DFT results

Q: What does RPBE-D3//r2SCAN+rVV10 give for Si(OEt)4 adsorbed on Si(100)-(2×1), with one F on each dimer atom (coverage 0.85 × 10¹⁴ cm⁻², molecular state) (remark: not checked against measurements; at best metastable, as a reacted form is lower in r2SCAN+rVV10)?
A: The adsorption energy (negative if bound) is -0.32 eV.

Q: What does r2SCAN+rVV10 give for BCl3 adsorption on fluorinated β-Ga2O3(010) (2.9 F_t and 8.7 F_br per nm²) (coverage 0.73 × 10¹⁴ cm⁻², molecular state) (remark: not checked against measurements; the surface is metastable, as it has a lower form)?
A: The adsorption energy (negative if bound) is -1.56 eV.

Q: What does rev-vdW-DF2 give for surface-bound CH3CCH on silicon-terminated CoSi2(111) (remark: this method missed its lab check)?
A: The adsorption energy (negative if bound) is -2.36 eV and the formation energy (against CH4(g) and H2(g)) is 2.47 eV.

Q: What does RPBE//rev-vdW-DF2 give for Ir(CH2CHCH2)(CO)3 adsorbed on Al/Ir-terminated IrAl(110) (remark: the same calculation in rev-vdW-DF2 missed its lab check; some starts fell apart, so it may be short-lived)?
A: The adsorption energy (negative if bound) is -1.69 eV and the formation energy (against Ir(s), CH4(g), H2O(g) and H2(g)) is 8.23 eV.

Q: What does RPBE//rev-vdW-DF2 give for CH2CCH2(ads) on Ir(211) (remark: the same calculation in rev-vdW-DF2 missed its lab check)?
A: The adsorption energy (negative if bound) is -2.08 eV and the formation energy (against CH4(g) and H2(g)) is 2.76 eV.

Q: What does HSE06-D3//r2SCAN+rVV10 give for NH3 adsorbate on NH2-modified α-cristobalite SiO2(101) (NH2: 4.9 nm⁻²) (coverage 0.61 × 10¹⁴ cm⁻², molecular state) (remark: not checked against measurements; the surface is metastable, as it has a lower form)?
A: The adsorption energy (negative if bound) is -0.41 eV.

Q: What does rev-vdW-DF2 give for adsorbed H2S on bare Ta(110) (coverage 0.81 × 10¹⁴ cm⁻², molecular state) (remark: the same calculation in r2SCAN+rVV10 missed its lab check; at best metastable, as a reacted form is lower in r2SCAN+rVV10)?
A: The adsorption energy (negative if bound) is -1.15 eV.

Q: What does HSE06-D3//r2SCAN+rVV10 give for SF4 adsorbed on amorphous HfO2 with 6.7 OH per nm² (coverage 0.84 per nm², intact) (remark: not checked against measurements; one small patch, and a learned potential made the glass)?
A: The adsorption energy (negative if bound) is -0.79 eV.

Q: What does HSE06-D3//r2SCAN+rVV10 give for H2O adsorbed on GaAs(100)-(2×2), ending in As-S pairs (coverage 0.78 × 10¹⁴ cm⁻², molecular state) (remark: not checked against measurements)?
A: The adsorption energy (negative if bound) is -0.42 eV.

Q: What does RPBE-D3//r2SCAN+rVV10 give for H2S adsorbed on AlN(0001), with OH on three in four of the top Al atoms and H2O on the rest (coverage 1.00 per nm², intact) (remark: not checked against measurements; the slab has an unscreened polarization field; the surface is metastable, as it has a lower form)?
A: The adsorption energy (negative if bound) is -0.28 eV.

Task: estimate the RPBE-D3//r2SCAN+rVV10 result for NMe3 adsorbed on diamond(100)-(2×1), with one H on each dimer atom (coverage 0.99 × 10¹⁴ cm⁻², molecular state) (remark: not checked against measurements).
Answer: adsorption energy (negative if bound) -0.34 eV

Q: What does RPBE-D3//r2SCAN+rVV10 give for adsorbed SF6 on 4H-SiC(0001):OH with every surface Si site bearing one OH (coverage 1.02 × 10¹⁴ cm⁻², molecular state) (remark: not checked against measurements; an idealized termination)?
A: The adsorption energy (negative if bound) is -0.19 eV.